First-principles data

When C$_6$H$_{16}$I$_2$N$_2$Pd (C2/c, no. 15) is calculated with DFT (LDA), the calculated energy gap is 1.6 eV.
We ran DFT (r2SCAN) on VRuFePt (Pmmm) (remark: doubtful) and found that its calculated energy gap is 0.0 eV.
We ran HSE06@PBE on ordered Sn$_{0.25}$Ge$_{0.75}$O$_2$ (C2/m, no. 12) (under uniaxial strain of +2% in the [100] direction) and found that its calculated energy gap is 3.1 eV.
When AlCuHg$_2$Se$_4$ (I$\bar{4}$2m, no. 121) is calculated with hybrid DFT (HSE06), the calculated energy gap is 0.9 eV.